[r²SCAN] underdense amorphous InGaZnO₄ of density 5.53 g/cm³, Zn atom (bonded to 4 O; 3.42 Å from the defect) at interstitial H (charge +1; as a hydroxyl; nearest metals Zn at 2.6 Å, In at 2.7 Å, In at 2.8 Å, Ga at 3.2 Å and Ga at 3.2 Å) (remark: such values missed their lab check; a learned potential made the glass; includes a lasting rearrangement of the glass): ⁶⁷Zn quadrupole coupling constant (C_Q) = 38.9 MHz, η (EFG) = 0.15